According to DFT (r2SCAN), a gallium substitutional on indium in c-indium oxide (charge state 0, at the In site with 6 O neighbors at 2.18 Å) (remark: such values missed their lab check, which had only other elements) has an initial-state In 3d core-level binding-energy shift relative to the perfect crystal, averaged over 6 atoms 3.3 Å from the defect center of 0.01 eV, an initial-state In 3d core-level binding-energy shift relative to the perfect crystal, averaged over 3 atoms 3.8 Å from the defect center of 0.01 eV and an In 3d XPS binding energy shift from the pristine host (initial-state approximation, one atom 5.1 Å away from the defect center) of 0.03 eV. According to DFT (r2SCAN), an indium-on-zinc antisite in IGZO (InGaZnO₄) in No. 10 (ordered rows of gallium and zinc, defect charge +1) (remark: such values missed their lab check, which had only other elements) has an In 3d XPS binding energy shift from the pristine host (initial-state approximation, one atom 0.0 Å away from the defect center) of 0.69 eV, an initial-state Ga 2p core-level binding-energy shift relative to the perfect crystal, averaged over 2 atoms 3.2 Å from the defect center of 0.52 eV, a Zn 2p XPS binding energy shift from the pristine host (initial-state approximation, one atom 3.3 Å away from the defect center) of 0.54 eV, an initial-state Ga 2p core-level binding-energy shift relative to the perfect crystal, averaged over 4 atoms 3.4 Å from the defect center of 0.37 eV, an initial-state Zn 2p core-level binding-energy shift relative to the perfect crystal, averaged over 2 atoms 3.4 Å from the defect center of 0.37 eV and an In 3d XPS binding energy shift from the pristine host (initial-state approximation, one atom 3.6 Å away from the defect center) of 0.33 eV. According to DFT (r2SCAN), the hydrogen interstitial in indium phosphide (InP) (net charge -1 e) (remark: such values missed their lab check, which had only other elements; one k-point can split like atoms by about 0.3 eV) has an initial-state In 3d core-level binding-energy shift relative to the perfect crystal, averaged over 4 atoms 4.9 Å from the defect center of -0.25 eV.